DFT results

GGA-PBE run on Ca2SO in P4/mmm, no. 123 (remark: doubtful: it includes the strain energy of another functional's geometry) finished: ΔHf = -2.27 eV atom⁻¹